Calculations on NaHf3P4 (R-3m, no. 166) with r2SCAN meta-GGA yield an E_hull (compound itself excluded from the hull) of 21 meV atom⁻¹ and a DOS(E_F) of 0.23 per eV per atom.
Calculations on HfTaPb5Te (Pmmn) with r2SCAN+rVV10 yield a D_calc of 11.14 g/cm³, an E_hull (compound itself excluded from the hull) of 39 meV atom⁻¹, an atomization energy per atom of 4.30 eV/atom and a DOS(E_F) of 0.46 per eV per atom.